Cd3ZnS4 (space group P-43m), In substituting for Zn, 12.5% In
functional: DFT (LDA)
lattice parameter a: 5.679 angstrom
⟨dNN⟩ (dopant site, 4-fold coordination): 2.510 angstrom
change in average atomic volume: 1.353 %

CoSbS(001) surface (space group P213, cubic), 11.5 Å film
functional: DFT-PBEsol
surface energy per unit area: 1.1 J m⁻²